## ZrTi5O2 in Imm2
DFT-r2SCAN results
remark: doubtful: the cells may differ in a second way, such as a distortion that only some of them made, so their differences needn't come from the stated change
average nearest-neighbor distance around Ti (CN = 2): 2.069 Å